Calculated properties

According to RPBE//rev-vdW-DF2, SiICH2CHCH2* decomposition to CH2CHCH2* + SiI* on an Si-terminated PtSi(011) slab with axes labelled so that b < a < c (remark: not checked against measurements) has a reaction energy for separately adsorbed reactants and products of 0.21 eV.
At the RPBE//r2SCAN+rVV10 level, the etch step *AlCl + *Cl → AlCl2(g) (the Al is an adatom, and takes Cl from the terrace) on RuAl(110) with 1.0 Cl per nm² on its terrace (1.00 nm² cell) (remark: not checked against measurements; its electronic state is in doubt; r2SCAN+rVV10's magnetism here may be an artefact) shows a ΔEr for forming the adsorbed products, before they desorb of 0.12 eV.